The etch step (*NH)3SiF + HF(g) → (*NH)2SiF2 + *NH2 (HF breaking the Si-N back bond; NH in place of three of the site's O neighbours) on hydroxylated α-cristobalite SiO2(101) with 4.9 single silanols per nm² (1.63 nm^2 surface supercell) was studied in r²SCAN+rVV10 (remark: not checked against measurements), where its adsorption energy before reaction (negative if bound) equals -0.68 eV, its E(product) − E(separated reactants) equals -0.61 eV and its E_rxn at the lowest-energy site found, separated reactants → product equals -0.73 eV.
Ir(hfac)(CO)* → Ir(CO)* + hfac* on the Ir(111) surface (hfac: hexafluoroacetylacetonate) was studied in r²SCAN+rVV10//rev-vdW-DF2 (remark: the same calculation in rev-vdW-DF2 missed its lab check; DFT didn't follow the whole path), where its intrinsic activation energy of the surface step, from the adsorbed reactant equals 0.67 eV.
Within r2SCAN, N in hcp Ru at the symmetric tilt grain boundary with boundary plane (11-24) and rotation axis [1-100] (solute concentration at the boundary of 1 atom/0.65 nm²) (remark: this method missed its lab check) is found to have an E_seg at the most stable segregation site, relative to an interstitial site in bulk Ru (negative if bound) of -1.81 eV.
Within r²SCAN+rVV10, the reaction Al-O + H2O → Al-OH + H-O of one molecule with one Al-O bond in amorphous Al2SiO5 (at one 1.87 Å bond picked as typical, with the attacked Al bonded to 5 O, and the leaving O to 4 Al at angles of 84°, 123° and 138° to the bond) (remark: a learned potential made the glass) is found to have a calculated Γ-point band gap of the cell before the molecule is introduced of 4.51 eV, a calculated zone-center band gap of the supercell with the intact molecule next to the reaction site of 4.48 eV and a calculated cell bandgap at the Γ point after the reaction of 4.50 eV.
w-Al0.67Sc0.33N:Ga with Ga at 16.7% of cation sites ((0001) layer biaxially strained by 0%, one Al24Sc16Ga8N48 quasirandom cell, no configurational averaging) was studied in r2SCAN (remark: the same calculation in HSE06 missed its lab check), where its calculated E_gap (counting any defect levels) equals 3.74 eV.
interstitial H near the interface of amorphous HfO2 on amorphous InGaZn4O7 (4.7 Å into the amorphous HfO2 from interface 1, bonded to 1 O at charge +1, bonded to 3 Hf at charge -1) was studied in TASK (remark: one site in one model; the same calculation in HSE06 missed its lab check), where its effective Hubbard correlation energy U of the defect at charge 0 equals -6.00 eV.
Within RPBE//rev-vdW-DF2, the reaction HMe-amd* → Me-amd* + H* on Al-terminated RuAl(100) (HMe-amd: N,N'-dimethylacetamidine, Me-amd: N,N'-dimethylacetamidinate) is found to have an intrinsic activation energy of the surface step, from the adsorbed reactant of 0.73 eV and a transition-state energy relative to the gas-phase reactant of 0.03 eV.
the gas-phase ion-pair formation e⁻ + SiH2MeCl → SiH2Me⁺ + Cl⁻ + e⁻ was studied in B2GP-PLYP-D3(BJ)//ωB97X-D3(BJ) (remark: not checked against measurements), where its thermochemical reaction threshold ΔE(0 K) equals 8.51 eV.
Within RPBE on r²SCAN geometries, vacancy-assisted ruthenium migration in dimolybdenum carbide in Pbcn, #60 (replacing molybdenum, paired with a molybdenum vacancy, axes a < c < b, rich limits from the pure elements or spontaneous vacancy formation, competing compounds not considered) (remark: the same calculation in r2SCAN missed its lab check; a lower path may be missing; diffusion in real samples may be far faster) is found to have a Mo-rich activation energy for diffusion via equilibrium vacancies of 4.73 eV and a C-rich activation energy for diffusion via equilibrium vacancies of 4.46 eV.
the gas-phase dissociative electron attachment e⁻ + Ta(NtBu)Br3 → Ta(NtBu)Br2 + Br⁻ was studied in ωB97M-V//ωB97X-D3(BJ) (remark: not checked against measurements), where its thermochemical reaction threshold ΔE(0 K) equals 0.90 eV.
Within r²SCAN+rVV10, the reaction Hf(NMe2)4 → Hf(NMe2)3* + NMe2* (dissociative adsorption) on bare (10-10)-oriented wurtzite ZnO substrate (periodic surface cell, 1.34 nm²) is found to have a ZPE contribution to the adsorption energy of the precursor state before reaction of -0.03 eV and a difference in zero-point energy between the product and the separated reactants (product minus reactants) of -0.03 eV.
Silicon on the sulfur site in hawleyite (cadmium sulphide) was studied in r²SCAN with HSE06 band edges, where its transition level (0/+2) above Ev equals 1.18 eV, its transition level (0/+2) below Ec equals 0.92 eV, its acceptor level (-1/0) above Ev equals 1.56 eV and its acceptor level (-1/0) below Ec equals 0.55 eV.